{"formula": "vacancy-compensated In-doped Pca2₁ HfO2, In on 6.25% of cation sites and vacancies on 1.56% of O sites", "case": "biaxially strained (+2%) (001) film, one Hf30In2O63 special quasi-random supercell, monodomain state, direction 1 the long axis and direction 3 the polar axis, with P measured from fluorite", "xc": "r2SCAN+rVV10", "remark": "not checked against measurements", "effective piezoelectric coefficient d33,f of a clamped film along the film normal [pm/V]": -4.85}
{"formula": "gas-phase dissociative electron attachment e⁻ + pyrrolidine → C4H8N (SMILES [CH]1CCCN1) + H⁻", "xc": "CCSD(T)//ωB97X-D3(BJ)", "remark": "not checked against measurements", "thermodynamic threshold (T = 0 K) [eV]": 3.12}
{"formula": "amorphous oxide with a metal composition of In:Ga:Zn = 10:1:1", "case": "O atom (bonded to 4 In at 2.16 to 2.29 Å), defect-free, melt-quenched sample 1", "xc": "HSE06 on r2SCAN geometries", "remark": "such values missed their lab check; a learned potential made the glass", "¹⁷O C_Q [MHz]": -1.81}
{"formula": "H-terminated Si(100)-(2×1), one H per surface dimer atom", "case": "tetrakis(dimethylamido)hafnium adsorbed on a full inhibitor layer of butylphosphonic acid (bound by BuPO3H2 + H* → PC4H10O3* + H2; 5.1 per nm²), 1.18 nm² supercell", "xc": "transition-state theory on optB88-vdW//r2SCAN+rVV10", "remark": "not checked against measurements; with estimated vibrations", "Arrhenius activation energy of molecular desorption at 250 °C [eV]": 0.98, "log10 of the molecular desorption rate constant in s⁻¹ at 150 °C": 7.4, "log10 of the molecular desorption rate constant in s⁻¹ at 250 °C": 9.6, "log10 of the molecular desorption rate constant in s⁻¹ at 350 °C": 11.1}
{"formula": "single Zn atom on freestanding 1T-PtS2 monolayer with two S vacancies at nearest sites on opposite faces", "xc": "RPBE on r2SCAN+rVV10 geometries", "remark": "not checked against measurements; the empty opening is metastable", "activation energy for penetration of the sheet from its lowest-energy site [eV]": 1.36}
{"formula": "hydroxylated (0001) surface of wurtzite ZnO with 5.6 bridging OH groups per nm²", "case": "reaction O-H* + Hf(NMe2)4 → O-Hf(NMe2)3* + HNMe2 (Hf(NMe2)4 = tetrakis(dimethylamido)hafnium), 1.08 nm² supercell", "xc": "r2SCAN+rVV10", "remark": "this method missed its lab check on barriers; crowded by its periodic images; the polar slab has an unscreened field", "E_TS relative to the separated reactants [eV]": -3.02}
{"formula": "the reaction Ti(CH3)Cl3* → Ti(CH3)Cl2* + Cl* on Si-terminated C49-TiSi2(021) (axes a < c < b)", "xc": "harmonic transition-state theory on RPBE//rev-vdW-DF2", "remark": "the surface itself rearranges; DFT didn't follow the whole path", "300 °C reverse rate constant per site at unit coverages, log10(k/s⁻¹)": 7.9}
{"formula": "reactant complex of the gas-phase reaction CoCp(CO) + C6H5OH → CoH(OC6H5)Cp(CO)", "case": "triplet; second reactant: a molecular model of a phenolic hydroxyl; surface modeled: an oxidised carbon mask, or a resist", "xc": "ωB97X-D3(BJ)", "hydrogen–oxygen distance for the bond that the reaction cleaves [Å]": 0.97, "H-O Mayer bond order (bond broken by the reaction)": 0.93, "r_Co–H (bond formed during the reaction) [Å]": 2.60, "MBO of the Co–H bond that forms in the reaction": 0.00, "r_Co–O (bond formed during the reaction) [Å]": 2.31, "MBO of the Co–O bond that forms in the reaction": 0.15}
{"formula": "amorphous In-Ga-Zn oxide (In:Ga:Zn = 2:3:1)", "case": "O atom (bonded to 1 In and 2 Ga; 3.55 Å from the defect) at interstitial H (charge -1; as H on metal; nearest metals In at 1.8 Å, Ga at 1.8 Å, Zn at 2.8 Å, Ga at 3.0 Å and In at 3.1 Å)", "xc": "r²SCAN", "remark": "such values missed their lab check; a learned potential made the glass; usually not the lowest form at this charge", "¹⁷O C_Q [MHz]": 5.04, "asymmetry η_Q of the quadrupole coupling tensor": 0.39}
{"formula": "aqueous cleavage of the Si-O bond of Si(OH)2(O⁻)-OSiH3 (a cluster model of SiO2 in an alkali) by water", "case": "3 additional explicit water molecules, pure water, associative mechanism", "xc": "DLPNO-CCSD(T)/CBS//B3LYP-D4 plus ωB97M-V/SMD solvation", "remark": "this method missed its lab check", "maximum Gibbs energy rise from the reactants or any minimum to a later transition state at 25 °C [kJ mol⁻¹]": 55.5, "log10 k (Eyring, per bond, k in s⁻¹, 25 °C, pure water)": 3.1}
{"formula": "ZB indium monophosphide", "case": "H at an interstitial site, charge +1, C3v symmetry, local vibrational mode: the 2nd highest of 4 found about its light atoms, a bend or wag of H across its bond to P, 2-fold degenerate", "xc": "HSE06 at r2SCAN's lattice", "remark": "further local modes may be missing", "vibrational wavenumber in the harmonic approximation using a cell with 64 sites and a single k point [cm⁻¹]": 421}
{"formula": "α-cristobalite SiO2(101) with 4.9 single silanols per nm²", "case": "surface O atom (bonded to H and Si, and to Hf of the adsorbate; level with the adsorbate-free surface's top heavy atom) beside the adsorbed product of the step O-H* + Hf(OEt)4 → O-Hf(OEt)3* + EtOH, coverage 0.61 per nm²", "xc": "r2SCAN+rVV10", "remark": "the product may have lower forms", "O-H bond distance [Å]": 0.97, "O-Si bond distance [Å]": 1.65, "length of the O-Hf bond to the adsorbed species [Å]": 2.44}